DFT results

## ScAu6Bi (P4/mmm), on the lattice of ScPd6Bi
BEEF-vdW results
DOS within ~0.2 eV of E_F: 0.564 states/eV per atom

## tetragonal ScTaP₂ (P4/mmm), same cell size and shape as ScZrP₂
r2SCAN results
DOS within ~0.2 eV of E_F: 0.540 states/eV per atom
average Fermi velocity: 6.462 10⁵ m/s

## trigonal Mn₂Pt (P-3m1), at p = 20 GPa
PBEsol results
DOS within ~0.2 eV of E_F: 0.960 states/eV per atom
maximum local spin moment: 3.221 μB

## A15 Ti₃Au
r2SCAN results
DOS within ~0.2 eV of E_F: 0.897 states/eV per atom